Calculated properties

| compound | symmetry | system | functional | result |
|---|---|---|---|---|
| monoclinic zirconium niobium ruthenium silicide ZrNbRu2Si2 | Pm, No. 6 | -1% isotropic strain within the (010) plane | r2SCAN meta-GGA | longest center-to-vertex distance in the Si coordination polyhedron 2.775 Å; εzz (z normal to the (010) plane) 1.372 % |
| γ-Ca2SiO4 | - | - | r2SCAN meta-GGA | longest center-to-vertex distance in the Si coordination polyhedron 1.657 Å |
| orthorhombic tantalum titanium palladium silicide TaTi2PdSi4 | Pmmm, No. 47 | at 5 gigapascals | DFT (PBEsol) | longest center-to-vertex distance in the Si coordination polyhedron 2.827 Å; volume change -2.999 % |
| SnSi | Pmma | -1% biaxial strain in the (010) plane | DFT (PBEsol) | longest center-to-vertex distance in the Si coordination polyhedron 2.579 Å; εzz (z normal to the (010) plane) 1.055 % |
| orthorhombic ZrTiGe2Si2 | F222, No. 22 | -0.75% isotropic strain within the (001) plane | DFT (PBE) | longest center-to-vertex distance in the Si coordination polyhedron 2.932 Å; εzz (z normal to the (001) plane) 0.222 % |
| orthorhombic Ru3Pd2Ge2Si3 | Cmmm, No. 65 | - | r2SCAN meta-GGA | longest center-to-vertex distance in the Si coordination polyhedron 2.625 Å |
| monoclinic GeSiN2O | Cc, No. 9 | +1.5% isotropic strain within the (010) plane | DFT (PBEsol) | longest center-to-vertex distance in the Si coordination polyhedron 1.743 Å; εzz (z normal to the (010) plane) -0.706 % |
| PtNi3GeSi3 | Pm | -0.8% biaxial strain in the (001) plane | DFT (PBE) | longest center-to-vertex distance in the Si coordination polyhedron 2.829 Å; εzz (z normal to the (001) plane) 0.868 % |